Relaxed structures from a DFT study of a Ga vacancy near the interface of Al2O3 on As-terminated In0.5Ga0.5As(001)

They can include metastable forms and reference structures, such as a clean host or a free molecule. Learned potentials proposed many of the starting structures, and made any amorphous part.

A periodic cell (Al58As56Ga23H4In24O81, charge +1), relaxed in HSE06:
246
Lattice="11.849 0 0 0 11.7451 0 -0.5169 -0.4714 31.2563" pbc="T T T"
As 8.008 7.8 0.143
As 7.903 2.068 0.235
As 4.109 4.71 0.201
As 0.607 6.494 0.243
As 10.6 4.818 0.273
H 5.167 5.798 0.401
As 1.887 1.627 0.469
As 9.496 9.713 0.574
In 5.161 8.925 1.025
In 11.636 2.817 1.627
In 5.646 3.007 1.639
Ga 8.333 -0.024 1.678
Ga 8.954 6.001 1.704
In 11.639 8.584 1.692
As 2.937 11.629 1.74
Ga 2.45 5.726 1.767
As 3.967 7.362 2.921
As 6.913 10.121 2.923
As 9.929 1.375 3.032
As 7.326 4.504 3.014
As 1.327 10.262 3.107
As 4.112 1.473 3.222
As 1.273 4.223 3.282
As 10.066 7.366 3.388
Ga 8.609 2.924 4.511
In 5.612 5.918 4.463
In 11.516 -0.022 4.587
Ga 2.719 8.755 4.568
Ga 8.479 8.834 4.561
In 5.672 11.651 4.647
Ga 2.703 2.904 4.73
In 11.611 5.772 4.755
As 7.276 1.441 6.026
As 7.185 7.315 6.037
As 9.93 10.234 6.039
As 1.327 1.362 6.09
As 9.947 4.302 6.103
As 4.13 4.402 6.055
As 1.366 7.322 6.091
As 4.044 10.207 6.09
Ga 8.631 -0.024 7.533
In 5.683 2.886 7.547
Ga 2.727 5.832 7.543
Ga 8.574 5.826 7.525
In 11.551 8.761 7.543
Ga 2.688 -0.092 7.588
In 11.588 2.853 7.571
In 5.646 8.76 7.592
As 4.088 1.396 9.016
As 10.002 1.385 9.03
As 1.348 4.356 8.995
As 7.248 4.362 9.036
As 4.073 7.254 9.038
As 9.963 7.271 9.008
As 1.315 10.196 9.045
As 7.274 10.249 9.013
In 5.697 -0.054 10.534
In 11.594 -0.066 10.532
Ga 2.719 2.882 10.477
Ga 8.65 2.881 10.474
In 5.636 5.796 10.548
In 11.559 5.781 10.487
Ga 2.693 8.695 10.505
Ga 8.626 8.77 10.509
As 4.13 10.126 11.933
As 1.336 1.452 11.951
As 7.304 1.46 11.98
As 4.073 4.291 12.025
As 10.025 4.269 11.992
As 1.3 7.228 11.966
As 7.247 7.282 11.969
As 10.023 10.209 12.008
Ga 2.751 -0.089 13.273
Ga 8.607 5.76 13.373
Ga 8.704 0.025 13.451
In 5.742 2.887 13.537
Ga 2.621 5.727 13.456
In 11.607 8.705 13.493
In -0.219 2.856 13.564
In 5.692 8.704 13.552
As 4.1 1.292 14.785
As 1.396 10.298 14.787
As 3.975 7.168 14.905
As 9.93 7.171 14.856
As 7.353 10.312 14.866
As 7.279 4.456 15.037
As 10.095 1.382 15.104
As 1.339 4.297 15.117
Ga 8.734 8.815 16.285
Ga 2.818 8.906 16.26
In 5.585 -0.164 16.368
Ga 2.742 2.576 16.408
Ga 8.673 2.959 16.452
In 11.484 5.821 16.482
In -0.113 -0.184 16.583
In 5.48 5.765 16.554
As 0.704 8.027 17.464
As 6.551 7.997 17.521
H 8.42 0.337 17.701
As 4.54 3.554 17.745
As 2.101 0.611 17.777
As 7.314 1.376 17.76
As 10.602 9.516 17.874
As 4.654 9.627 17.861
As 10.007 4.5 18.266
H 1.029 7.746 18.917
Al 3.02 3.96 19.478
O 9.593 -0.237 19.763
O 1.419 4.662 19.817
Al -0.15 3.738 19.915
O 6.887 5.899 19.857
Al 6.917 7.83 19.925
O 0.017 1.947 20.02
Al 8.645 5.701 19.993
Al 1.591 1.034 20.107
Al 7.496 1.722 20.194
O 6.943 9.598 20.221
O 4.517 0.329 20.337
O 8.792 7.475 20.41
Al 10.417 1.032 20.527
Al 8.338 10.653 20.538
O 9.16 2.321 20.55
O 3.836 5.15 20.613
Al 5.629 10.804 20.646
O 2.777 2.492 20.689
O 6.124 2.768 20.723
Al 4.528 1.939 20.782
Al 5.49 5.735 20.917
O 7.129 0.152 20.956
Al 2.139 5.822 21.115
O 5.454 7.498 21.129
O 1.179 -0.154 21.309
O 2.627 7.499 21.482
O 11.174 3.854 21.647
O 8.759 4.934 21.618
O 0.405 6.354 21.716
Al 9.864 8.227 21.67
O -0.283 8.864 21.889
O 9.16 9.857 21.89
Al 9.37 3.308 22.044
O 4.74 10.011 22.046
Al 4.141 8.295 22.057
O 10.539 0.696 22.303
O 6.269 5.097 22.439
Al 0.687 10.37 22.398
O 4.455 2.607 22.524
Al 6.216 3.292 22.476
Al 1.08 7.82 22.493
O 2.03 4.74 22.565
O 7.833 2.527 22.67
Al 2.752 3.164 22.733
Al 0.23 4.939 22.728
Al 7.96 5.863 22.942
O 9.303 7.137 22.989
O 1.943 9.363 23.114
Al 9.781 10.823 23.235
Al 11.459 1.805 23.348
O 1.278 2.403 23.31
Al 4.815 10.934 23.608
O 10.145 2.958 23.706
O 5.933 0.696 23.765
O 4.107 7.689 23.764
O 11.449 10.692 23.865
O 8.503 -0.018 24.023
Al 7.513 1.444 24.027
O 3.574 0.45 24.152
O 1.199 7.306 24.228
O 6.157 3.101 24.333
O 7.129 7.011 24.263
Al 4.674 1.887 24.439
O 8.356 4.825 24.417
O -0.365 5.129 24.426
O 6.138 9.96 24.401
O 9.077 9.41 24.534
O 3.268 3.242 24.625
Al 8.863 7.687 24.622
Al 2.588 8.526 24.649
Al 5.423 7.141 24.787
Al 9.989 4.231 24.942
O 3.782 9.914 24.916
Al 7.728 10.408 24.947
O 0.051 1.337 25.007
Al 6.697 4.598 25.102
Al 1.591 2.339 25.209
O 5.124 5.439 25.263
Al -0.054 -0.335 25.438
Al 0.78 6.101 25.485
Al 3.056 -0.353 25.72
O 7.971 1.613 25.821
Al 3.6 4.575 25.805
O 9.723 7.015 25.936
O 2.479 5.868 26.003
Al 5.344 9.796 26.027
O 1.395 10.689 26.08
O 2.514 1.25 26.291
O 5.008 1.862 26.257
O 1.074 3.607 26.276
O 5.372 8.037 26.323
O 2.26 8.373 26.438
O 9.9 3.407 26.495
O 10.46 0.044 26.58
Al 9.583 1.634 26.65
O 7.156 10.208 26.601
Al 6.611 2.28 26.739
O 6.838 4.044 26.744
O 4.423 11.022 26.961
O 0.335 6.633 27.202
O 3.626 3.782 27.43
Al 10.335 7.726 27.396
O 11.247 9.258 27.434
Al 3.589 1.969 27.513
Al 1.241 9.486 27.511
Al 2.279 6.915 27.567
Al 1.201 3.555 28.006
Al 5.309 7.543 28.035
Al 10.776 10.866 28.095
O 8.621 8.393 28.203
Al 7.821 9.964 28.224
Al 6.812 4.778 28.337
O 3.955 6.453 28.283
O 9.444 1.878 28.429
O 6.954 1.955 28.404
Al 9.763 3.658 28.378
O 6.702 6.53 28.375
O 1.965 2.041 28.634
O -0.406 4.079 28.634
O 0.605 11.071 28.617
O 1.836 5.183 28.689
Al 4.861 11.145 28.697
O 8.494 4.826 28.778
O 10.287 6.696 28.849
O 1.988 8.395 28.838
O 4.886 9.075 28.806
O 9.149 11.069 28.752
O 4.517 1.256 28.895
Al 3.701 4.797 28.965
Al 0.012 5.81 28.951
O 6.667 11.095 29.023
Al 8.468 6.785 29.126
Al 8.051 0.756 29.216
O 5.487 4.042 29.234
Al 1.776 0.393 29.473
O 3.181 10.897 29.478
Al 5.729 2.292 29.674
Al 3.346 9.115 29.77
H 9.403 9.515 30.414

A periodic cell (Al58As56Ga23H4In24O81, net moment 1 μB), relaxed in HSE06:
246
Lattice="11.849 0 0 0 11.7451 0 -0.5169 -0.4714 31.2563" pbc="T T T"
As 0.824 0.679 0.216
As 4.143 4.69 0.201
As 8.029 7.772 0.153
As 7.934 2.074 0.254
As 10.619 4.747 0.277
As 0.601 6.45 0.251
H 5.232 5.726 0.438
As 9.51 9.696 0.579
In 5.283 8.863 0.994
As 2.541 11.168 1.345
In 11.741 2.762 1.613
Ga 8.376 -0.017 1.7
In 5.641 2.938 1.724
Ga 8.949 5.93 1.688
In 11.563 8.476 1.715
Ga 2.48 5.72 1.754
As 4.005 7.347 2.905
As 6.939 10.126 2.929
As 3.956 1.374 2.98
As 9.957 1.398 3.046
As 7.334 4.473 3.007
As 1.235 10.09 3.101
As 1.345 4.186 3.269
As 10.009 7.274 3.406
In 5.572 -0.016 4.503
Ga 8.602 2.893 4.519
In 5.624 5.888 4.452
In 11.54 -0.041 4.559
Ga 2.846 2.839 4.647
Ga 2.73 8.711 4.552
Ga 8.476 8.822 4.554
In 11.626 5.709 4.719
As 1.368 1.361 6.039
As 7.235 1.397 5.988
As 7.187 7.298 6.034
As 4.054 10.213 6.034
As 9.945 10.217 6.022
As 9.955 4.272 6.101
As 4.138 4.39 6.054
As 1.369 7.275 6.072
Ga 2.688 -0.11 7.542
Ga 8.618 -0.043 7.493
In 11.615 2.816 7.534
In 5.691 2.866 7.521
Ga 2.734 5.809 7.532
Ga 8.583 5.81 7.507
In 11.56 8.734 7.511
In 5.637 8.764 7.551
As 4.088 1.377 8.995
As 10.003 1.365 8.999
As 1.352 4.331 8.984
As 7.255 4.341 9.022
As 4.075 7.253 9.02
As 9.972 7.256 8.996
As 1.321 10.177 9.019
As 7.274 10.231 8.995
In 5.699 -0.066 10.509
In 11.595 -0.086 10.499
Ga 2.724 2.86 10.459
Ga 8.66 2.864 10.451
In 5.64 5.786 10.518
In 11.565 5.761 10.467
Ga 2.697 8.686 10.486
Ga 8.628 8.755 10.487
As 1.335 1.432 11.936
As 4.132 10.119 11.923
As 7.309 1.445 11.964
As 4.078 4.28 12.008
As 10.029 4.254 11.981
As 1.304 7.213 11.953
As 7.25 7.267 11.956
As 10.026 10.196 11.994
Ga 2.753 -0.098 13.263
Ga 8.707 0.012 13.435
Ga 2.626 5.714 13.442
Ga 8.61 5.746 13.359
In -0.214 2.841 13.55
In 5.746 2.876 13.518
In 5.695 8.694 13.533
In 11.61 8.692 13.475
As 4.103 1.286 14.78
As 9.932 7.159 14.846
As 1.397 10.285 14.777
As 3.979 7.158 14.894
As 7.356 10.301 14.857
As 7.282 4.445 15.03
As 10.096 1.372 15.098
As 1.341 4.284 15.11
Ga 2.822 8.898 16.248
Ga 8.735 8.804 16.275
In 5.588 -0.174 16.36
Ga 2.747 2.569 16.406
Ga 8.672 2.947 16.447
In 5.485 5.761 16.545
In 11.485 5.812 16.475
In -0.108 -0.193 16.573
As 0.705 8.02 17.458
As 6.553 7.993 17.525
H 8.419 0.334 17.714
As 4.538 3.561 17.746
As 2.099 0.606 17.777
As 7.312 1.373 17.769
As 10.602 9.509 17.865
As 4.652 9.62 17.855
As 10.011 4.506 18.279
H 1.026 7.736 18.912
Al 3.028 3.965 19.488
O 9.61 -0.223 19.771
O 1.429 4.672 19.834
Al -0.144 3.754 19.931
O 6.895 5.907 19.872
Al 6.924 7.838 19.932
O 0.023 1.964 20.025
Al 8.653 5.708 20.01
Al 1.595 1.045 20.106
Al 7.502 1.731 20.205
O 6.954 9.609 20.225
O 4.536 0.333 20.353
O 8.8 7.484 20.42
Al 10.426 1.05 20.539
Al 8.354 10.662 20.539
O 9.163 2.336 20.565
O 3.847 5.157 20.622
O 2.787 2.49 20.674
O 6.128 2.771 20.74
Al 5.649 10.814 20.672
Al 4.529 1.944 20.798
Al 5.498 5.746 20.931
O 7.148 0.159 20.97
Al 2.152 5.827 21.131
O 5.463 7.51 21.141
O 1.177 -0.142 21.309
O 2.641 7.504 21.495
O 8.767 4.944 21.636
O 11.185 3.863 21.666
O 0.419 6.356 21.738
Al 9.87 8.235 21.683
O -0.274 8.866 21.89
O 9.17 9.867 21.895
Al 9.378 3.317 22.066
Al 4.151 8.305 22.078
O 4.757 10.021 22.066
O 10.542 0.721 22.315
Al 0.691 10.379 22.4
O 4.453 2.622 22.535
Al 6.22 3.3 22.492
O 6.274 5.105 22.45
Al 1.092 7.83 22.501
O 2.049 4.753 22.587
O 7.841 2.54 22.691
Al 2.766 3.183 22.789
Al 0.245 4.942 22.754
Al 7.962 5.869 22.963
O 9.299 7.149 23.002
O 1.958 9.377 23.107
Al 9.78 10.839 23.241
O 1.284 2.425 23.334
Al -0.381 1.82 23.368
Al 4.827 10.948 23.629
O 10.157 2.975 23.729
O 5.94 0.713 23.777
O 4.114 7.7 23.783
O 11.446 10.695 23.856
O 8.509 -0.003 24.035
Al 7.52 1.46 24.051
O 3.583 0.469 24.177
O 1.199 7.338 24.241
O 6.158 3.115 24.345
O 7.128 7.019 24.285
O 8.36 4.833 24.436
O 6.154 9.979 24.419
Al 4.688 1.897 24.472
O -0.349 5.14 24.451
O 9.081 9.421 24.54
Al 8.864 7.698 24.638
O 3.277 3.244 24.657
Al 2.59 8.558 24.664
Al 5.422 7.151 24.821
O 3.803 9.928 24.923
O 0.072 1.326 25.012
Al 9.997 4.245 24.974
Al 7.742 10.425 24.968
Al 6.699 4.605 25.126
Al 1.599 2.325 25.248
O 5.123 5.446 25.289
Al -0.052 -0.346 25.438
Al 0.779 6.141 25.501
Al 3.066 -0.348 25.738
O 7.975 1.623 25.841
Al 3.598 4.58 25.843
O 9.737 7.019 25.939
O 2.467 5.864 26.019
Al 5.359 9.812 26.048
O 1.415 10.653 26
O 2.52 1.24 26.342
O 5.019 1.871 26.283
O 1.081 3.576 26.321
O 5.377 8.056 26.352
O 2.281 8.37 26.448
O 9.903 3.415 26.522
O 10.459 0.05 26.577
O 7.168 10.22 26.617
Al 9.588 1.644 26.679
Al 6.622 2.282 26.779
O 6.842 4.048 26.763
O 4.428 11.026 26.982
O 0.335 6.652 27.216
Al 10.346 7.727 27.407
O 11.25 9.261 27.423
O 3.623 3.781 27.462
Al 1.253 9.496 27.497
Al 3.603 1.966 27.559
Al 2.283 6.924 27.596
Al 1.216 3.559 28.049
Al 5.296 7.572 28.075
Al 10.796 10.87 28.098
O 8.628 8.394 28.201
Al 7.837 9.969 28.24
O 3.96 6.455 28.289
O 6.981 1.952 28.433
Al 9.772 3.661 28.436
Al 6.815 4.799 28.351
O 6.697 6.551 28.385
O 9.468 1.879 28.455
O 0.672 11.08 28.466
O 1.985 2.051 28.714
O -0.394 4.09 28.651
O 1.841 5.201 28.706
Al 4.864 11.135 28.731
O 8.497 4.845 28.784
O 1.987 8.412 28.845
O 4.846 9.099 28.846
O 9.165 11.071 28.751
O 4.549 1.261 28.921
O 10.292 6.704 28.861
Al 3.713 4.807 28.995
Al 0.015 5.819 28.977
O 6.677 11.083 29.044
Al 8.472 6.795 29.136
O 5.505 4.046 29.243
Al 8.074 0.75 29.256
Al 1.732 0.388 29.485
O 3.178 10.943 29.516
Al 5.756 2.3 29.712
Al 3.295 9.156 29.851
H 9.461 9.463 30.427

A periodic cell (Al58As56Ga23H4In24O81, charge -1), relaxed in HSE06:
246
Lattice="11.849 0 0 0 11.7451 0 -0.5169 -0.4714 31.2563" pbc="T T T"
As 4.177 4.575 0.115
As 8.031 2.099 0.204
As 0.944 0.54 0.284
As 8.083 7.704 0.314
H 5.374 5.459 0.41
As 10.654 4.723 0.462
As 0.673 6.379 0.541
As 3.308 9.242 0.641
As 9.523 9.676 0.698
In 0.006 2.656 1.642
In 5.73 8.749 1.602
Ga 8.426 0.062 1.737
As 2.77 11.406 1.694
In 5.495 2.352 1.819
Ga 2.71 5.576 1.849
In 11.631 8.515 1.812
Ga 8.979 5.846 1.927
As 7.312 4.266 2.981
As 10.058 1.363 3.13
As 4.203 7.123 3.163
As 1.345 10.066 3.211
As 6.973 10.431 3.242
As 1.65 3.898 3.316
As 10.121 7.271 3.534
In 5.176 0.443 4.586
Ga 8.648 2.869 4.554
In 5.791 5.632 4.62
Ga 2.846 8.63 4.635
In 11.61 11.64 4.642
In -0.03 5.543 4.692
Ga 8.548 8.841 4.703
Ga 3.125 2.483 4.843
As 7.274 1.364 6.031
As 10.049 4.243 6.114
As 1.447 7.181 6.108
As 7.265 7.24 6.108
As 4.126 10.207 6.077
As 10.028 10.192 6.149
As 1.396 1.271 6.182
As 4.206 4.259 6.212
Ga 8.642 -0.067 7.547
Ga 8.693 5.785 7.547
In 11.649 2.79 7.596
Ga 2.802 5.745 7.597
In 5.706 8.735 7.574
In 11.645 8.65 7.556
Ga 2.726 11.528 7.632
In 5.808 2.802 7.652
As 1.406 4.282 9.048
As 4.141 1.307 9.065
As 10.034 1.34 9.056
As 7.356 4.331 9.092
As 4.135 7.229 9.058
As 10.046 7.217 9.067
As 1.364 10.095 9.106
As 7.321 10.191 9.052
In 11.632 -0.123 10.527
Ga 2.782 2.808 10.501
Ga 8.719 2.837 10.514
In 11.625 5.712 10.522
In 5.7 5.763 10.545
Ga 2.756 8.628 10.548
Ga 8.682 8.724 10.528
In 5.745 -0.118 10.569
As 1.372 1.392 11.97
As 7.351 1.416 12.008
As 10.08 4.225 12.043
As 4.127 4.257 12.035
As 1.352 7.169 12.006
As 7.295 7.244 11.997
As 4.177 10.073 11.982
As 10.066 10.174 12.036
Ga 2.787 -0.135 13.29
Ga 8.65 5.724 13.39
Ga 8.748 -0.008 13.469
In 5.785 2.854 13.538
Ga 2.672 5.676 13.474
In -0.198 8.665 13.495
In -0.168 2.802 13.586
In 5.742 8.659 13.578
As 4.132 1.268 14.789
As 1.422 10.26 14.805
As 4.007 7.133 14.927
As 9.963 7.151 14.867
As 7.396 10.285 14.888
As 7.308 4.43 15.048
As 10.124 1.355 15.135
As 1.378 4.259 15.138
Ga 8.775 8.794 16.301
Ga 2.846 8.876 16.268
In 5.615 -0.186 16.364
Ga 2.776 2.543 16.411
Ga 8.694 2.941 16.46
In 11.518 5.8 16.476
In -0.087 -0.216 16.591
In 5.511 5.736 16.563
As 0.733 7.998 17.483
As 6.571 7.987 17.511
H 8.425 0.337 17.733
As 4.569 3.531 17.75
As 2.121 0.584 17.776
As 7.316 1.374 17.767
As 10.636 9.489 17.9
As 4.674 9.614 17.86
As 9.995 4.52 18.251
H 1.052 7.703 18.934
Al 3.019 3.956 19.445
O 9.608 -0.218 19.751
O 1.42 4.672 19.763
O 6.889 5.912 19.833
Al -0.158 3.762 19.873
Al 6.922 7.856 19.907
O -0.001 1.976 19.97
Al 8.643 5.724 19.983
Al 1.572 1.063 20.074
Al 7.471 1.752 20.197
O 6.95 9.627 20.196
O 4.529 0.356 20.335
O 8.783 7.498 20.403
Al 10.408 1.068 20.514
O 9.136 2.349 20.536
Al 8.341 10.684 20.518
O 2.758 2.497 20.631
O 3.834 5.172 20.564
Al 5.639 10.831 20.639
O 6.099 2.792 20.722
Al 4.499 1.966 20.779
Al 5.485 5.759 20.88
O 7.135 0.175 20.955
Al 2.147 5.845 21.05
O 5.461 7.524 21.093
O 1.129 -0.112 21.275
O 2.65 7.527 21.408
O 11.157 3.879 21.6
O 8.75 4.971 21.612
O 0.409 6.392 21.604
Al 9.842 8.258 21.669
O -0.302 8.892 21.84
O 9.143 9.889 21.88
Al 9.344 3.336 22.031
Al 4.154 8.328 22.021
O 4.751 10.044 22.033
O 10.51 0.757 22.291
O 6.246 5.133 22.405
Al 1.096 7.865 22.376
Al 0.648 10.409 22.363
O 4.412 2.667 22.506
Al 6.183 3.331 22.471
O 2.007 4.776 22.512
Al 0.206 4.994 22.639
O 7.804 2.563 22.662
Al 2.729 3.22 22.785
Al 7.925 5.899 22.931
O 9.267 7.18 22.992
O 1.942 9.413 23.019
Al 9.734 10.857 23.232
Al 11.431 1.859 23.341
O 1.253 2.444 23.317
Al 4.802 10.987 23.599
O 10.12 3.014 23.684
O 4.11 7.725 23.724
O 5.898 0.759 23.758
O 11.41 10.722 23.818
O 8.475 0.032 24.024
Al 7.477 1.494 24.033
O 3.551 0.52 24.144
O 1.243 7.321 24.072
O 7.081 7.047 24.244
O 6.118 3.16 24.315
O -0.394 5.186 24.321
O 8.322 4.859 24.389
O 6.139 10.026 24.39
Al 4.649 1.945 24.466
O 9.046 9.444 24.52
O 3.234 3.293 24.636
Al 8.798 7.722 24.633
Al 2.586 8.579 24.56
Al 5.386 7.174 24.802
Al 9.97 4.303 24.912
O 3.774 9.971 24.858
O 0.003 1.377 24.997
Al 7.72 10.459 24.976
Al 6.683 4.631 25.116
Al 1.542 2.37 25.232
O 5.108 5.47 25.285
Al 0.809 6.135 25.311
Al -0.119 -0.299 25.398
Al 3.037 -0.303 25.695
O 7.901 1.668 25.819
Al 3.588 4.607 25.838
O 2.451 5.882 25.931
O 1.367 10.728 25.938
O 9.567 6.986 25.965
Al 5.334 9.841 26.009
O 2.479 1.289 26.311
O 4.954 1.987 26.282
O 0.982 3.639 26.265
O 5.333 8.086 26.326
O 2.237 8.416 26.31
O 10.339 0.048 26.478
O 9.869 3.459 26.453
Al 9.533 1.672 26.609
O 7.127 10.23 26.607
Al 6.569 2.332 26.801
O 6.851 4.094 26.754
O 0.281 6.74 26.881
O 4.424 11.091 26.901
Al 10.568 7.554 27.27
O 11.151 9.253 27.262
Al 1.14 9.524 27.329
O 3.472 3.846 27.477
Al 2.13 6.949 27.486
Al 3.509 2.027 27.576
Al 1.134 3.652 27.996
Al 10.647 10.826 27.986
Al 5.206 7.601 28.06
O 3.839 6.506 28.224
Al 9.713 3.698 28.326
Al 6.787 4.853 28.348
Al 7.719 10 28.274
O 9.413 1.926 28.367
O 6.921 1.998 28.449
O 6.606 6.587 28.43
O 8.458 8.449 28.377
O 0.484 11.123 28.385
O 1.781 8.438 28.648
O 1.858 2.104 28.658
O -0.476 4.08 28.705
O 1.659 5.331 28.678
O 9.073 11.105 28.707
Al 4.777 11.214 28.668
O 8.489 4.914 28.771
O 4.695 9.121 28.815
O 4.485 1.322 28.909
O 10.367 6.744 28.86
Al 3.65 4.89 29.005
O 6.558 11.123 29.026
Al 8.455 6.86 29.143
Al 8.045 0.806 29.241
O 5.455 4.087 29.168
O 3.01 11.025 29.236
Al 1.577 0.425 29.383
Al -0.079 5.703 29.389
Al 3.053 9.26 29.59
Al 5.687 2.359 29.751
H 9.387 9.449 30.519

A periodic cell (Al58As56Ga23H4In24O81, charge -2, net moment 1 μB), relaxed in HSE06:
246
Lattice="11.849 0 0 0 11.7451 0 -0.5169 -0.4714 31.2563" pbc="T T T"
As 4.154 4.635 0.19
As 7.908 2.034 0.293
As 8.086 7.74 0.269
As 10.599 4.842 0.353
H 5.24 5.67 0.432
As 0.646 6.456 0.497
As 3.333 8.964 0.643
As 9.588 9.657 0.651
In 11.564 2.531 1.237
In 5.718 8.627 1.572
Ga 8.474 11.675 1.747
In 5.693 2.856 1.81
Ga 8.992 5.931 1.838
Ga 2.575 5.567 1.872
In 11.727 8.605 1.893
As 3.99 1.196 2.889
As 1.64 10.203 2.919
As 10.074 1.284 3.086
As 1.301 3.883 3.116
As 7.408 4.389 3.097
As 4.142 7.051 3.181
As 7.175 10.114 3.201
As 10.153 7.256 3.486
Ga 2.874 2.655 4.549
Ga 8.701 2.776 4.538
Ga 2.72 8.636 4.512
In 11.751 11.476 4.464
In 5.568 -0.052 4.559
In 11.736 5.52 4.638
In 5.73 5.651 4.684
Ga 8.646 8.719 4.727
As 1.421 1.241 6.045
As 7.302 1.307 6.028
As 4.131 4.157 6.114
As 10.034 4.189 6.113
As 1.427 7.122 6.055
As 7.28 7.196 6.138
As 4.094 10.097 6.06
As 10.091 10.175 6.091
In 11.683 2.713 7.516
Ga 2.778 5.679 7.527
In 11.649 8.597 7.508
Ga 2.744 11.536 7.545
Ga 8.692 11.621 7.516
In 5.74 2.725 7.577
Ga 8.675 5.711 7.554
In 5.689 8.685 7.574
As 10.061 1.298 9.021
As 1.396 4.227 9.009
As 7.306 4.248 9.045
As 4.118 7.15 9.02
As 10.044 7.173 9.04
As 1.38 10.07 9.034
As 7.332 10.15 9.02
As 4.129 1.258 9.051
Ga 2.769 2.771 10.475
Ga 8.71 2.785 10.466
In 5.688 5.706 10.519
In 11.624 5.666 10.484
Ga 2.75 8.591 10.489
Ga 8.68 8.677 10.498
In 5.755 11.582 10.537
In 11.648 11.567 10.489
As 1.366 1.352 11.949
As 4.171 10.034 11.942
As 7.35 1.378 11.983
As 4.115 4.212 12.02
As 10.066 4.184 12.002
As 1.349 7.133 11.967
As 7.285 7.199 11.966
As 10.064 10.137 12.005
Ga 2.789 -0.171 13.266
Ga 8.747 -0.043 13.444
Ga 8.646 5.684 13.361
In 5.783 2.817 13.521
Ga 2.663 5.644 13.451
In -0.201 8.626 13.462
In 5.736 8.629 13.544
In -0.182 2.769 13.559
As 4.129 1.236 14.777
As 9.956 7.117 14.84
As 1.409 10.23 14.773
As 3.999 7.11 14.896
As 7.388 10.256 14.864
As 7.304 4.405 15.031
As 10.11 1.331 15.12
As 1.362 4.227 15.118
Ga 2.842 8.859 16.235
Ga 8.762 8.759 16.276
In 5.618 -0.209 16.357
Ga 2.769 2.512 16.407
Ga 8.683 2.922 16.46
In 5.507 5.728 16.539
In 11.506 5.777 16.465
In -0.096 -0.242 16.567
As 0.724 7.981 17.459
As 6.566 7.972 17.513
As 4.55 3.551 17.729
H 8.417 0.335 17.759
As 2.098 0.55 17.767
As 7.304 1.369 17.787
As 4.655 9.592 17.836
As 10.62 9.466 17.869
As 9.99 4.533 18.275
H 1.038 7.687 18.912
Al 3.027 3.988 19.451
O 9.637 -0.189 19.758
O 1.429 4.707 19.79
Al -0.149 3.801 19.906
O 6.893 5.942 19.862
Al 6.924 7.884 19.921
O 0.006 2.015 19.975
Al 8.647 5.751 20.017
Al 1.569 1.084 20.066
Al 7.479 1.778 20.225
O 6.963 9.664 20.185
O 4.573 0.377 20.341
O 8.787 7.529 20.424
Al 10.421 1.102 20.533
O 2.778 2.49 20.532
Al 8.37 10.709 20.52
O 9.141 2.381 20.561
O 3.843 5.2 20.573
Al 5.68 10.868 20.689
Al 4.492 1.986 20.798
O 6.101 2.805 20.75
Al 5.488 5.796 20.91
O 7.174 0.199 20.99
Al 2.155 5.874 21.077
O 5.461 7.564 21.109
O 1.118 -0.068 21.295
O 2.652 7.557 21.42
O 11.17 3.919 21.631
O 8.758 5.001 21.647
O 0.417 6.417 21.652
Al 9.846 8.286 21.698
O -0.301 8.928 21.854
O 9.144 9.918 21.894
Al 4.147 8.368 22.045
Al 9.361 3.365 22.064
O 4.776 10.078 22.054
O 10.516 0.796 22.305
O 6.251 5.161 22.429
Al 1.099 7.909 22.395
Al 0.637 10.457 22.403
O 4.387 2.717 22.509
Al 6.182 3.357 22.496
O 2.035 4.833 22.555
O 7.816 2.609 22.697
Al 0.223 5.018 22.697
Al 2.751 3.301 22.917
Al 7.934 5.924 22.974
O 9.269 7.212 23.02
O 1.963 9.459 22.999
Al 9.726 10.876 23.264
Al 11.447 1.872 23.37
O 1.251 2.528 23.355
Al 4.821 11.025 23.62
O 10.145 3.045 23.718
O 4.101 7.763 23.739
O 5.918 0.807 23.755
O 11.383 10.74 23.855
O 8.491 0.078 24.063
Al 7.497 1.54 24.072
O 1.2 7.424 24.116
O 3.57 0.553 24.161
O 6.112 3.197 24.338
O 7.086 7.077 24.272
O 8.328 4.89 24.443
O -0.389 5.233 24.38
O 6.152 10.075 24.411
Al 4.668 1.962 24.505
O 9.036 9.489 24.524
Al 2.561 8.674 24.588
O 3.258 3.321 24.693
Al 8.807 7.767 24.662
Al 5.379 7.22 24.817
O 3.809 10.005 24.861
O 0.051 1.336 24.979
Al 9.984 4.315 24.964
Al 7.724 10.506 25.006
Al 6.671 4.666 25.152
Al 1.527 2.354 25.283
O 5.094 5.516 25.296
Al 0.751 6.267 25.373
Al -0.127 -0.314 25.489
Al 3.03 -0.298 25.702
O 1.401 10.638 25.764
O 7.917 1.702 25.863
Al 3.575 4.666 25.87
O 2.383 5.888 25.959
O 9.623 7.101 25.995
Al 5.336 9.876 26.038
O 2.487 1.28 26.336
O 4.98 1.957 26.301
O 0.974 3.592 26.332
O 5.341 8.12 26.344
O 2.298 8.42 26.338
O 9.871 3.49 26.51
O 7.121 10.263 26.625
O 10.458 0.176 26.66
Al 9.538 1.706 26.719
Al 6.576 2.347 26.838
O 6.805 4.116 26.791
O 0.268 6.843 26.979
O 4.382 11.077 26.957
Al 1.177 9.549 27.327
Al 10.507 7.738 27.375
O 11.177 9.396 27.432
O 3.552 3.866 27.472
Al 2.148 6.99 27.521
Al 3.529 2.043 27.583
Al 1.122 3.64 28.051
Al 5.199 7.632 28.078
O 3.856 6.504 28.226
O 0.832 11.159 28.152
O 8.522 8.457 28.32
Al 7.779 10.031 28.264
Al 9.708 3.755 28.401
Al 6.76 4.889 28.38
O 6.6 6.626 28.442
Al 10.85 11.082 28.354
O 6.904 2.013 28.488
O 9.35 2.012 28.459
O 1.951 2.159 28.696
O -0.468 4.136 28.722
O 1.703 5.314 28.705
O 1.82 8.46 28.669
Al 4.784 11.195 28.732
O 9.052 11.175 28.691
O 8.464 4.968 28.768
O 4.704 9.136 28.849
O 4.492 1.335 28.919
O 10.349 6.784 28.895
Al 3.638 4.889 29.004
O 6.573 11.119 29.049
Al 8.462 6.877 29.135
O 5.454 4.112 29.246
Al 8.023 0.807 29.272
Al -0.06 5.778 29.341
Al 1.636 0.444 29.378
O 3.107 11.046 29.469
Al 3.067 9.254 29.67
Al 5.673 2.361 29.76
H 9.451 9.423 30.473
As -0.204 0.07 30.86
